At the DFT-PBEsol level, the (001) surface of MgTi4O8 (F-43m) (4.2 Å film) shows a work function of 3.29 eV.
According to MVS, a free-standing 2D crystal of BaPbI (R-3m, rhombohedral) (number of layers: 1) has a work function of 4.81 eV.